[transition-state theory on optB88-vdW//r2SCAN+rVV10] OH-terminated amorphous SiO2 (4.1 OH nm⁻²), reaction O-H* + MoO2Cl2 → O-MoO2Cl* + HCl at a full inhibitor layer of acetic acid (bound by AcOH + OH* → C2H3O2* + H2O; 3.4 per nm²), less one molecule per cell,, in-plane cell area 1.45 nm², pressure of the gas 10 Pa (remark: not checked against measurements; an unconfirmed saddle; one patch of a glass that a learned potential made; the separated products may be too high; the slab has a lower form; with estimated vibrations): log10 of the net rate per site in s⁻¹ at 250 °C, for this reaction in the absence of competing ones = 0.5, log10 of the net rate per site in s⁻¹ at 400 °C, for this reaction in the absence of competing ones = 0.3, log10 of the net rate per site in s⁻¹ at 550 °C, for this reaction in the absence of competing ones = 0.2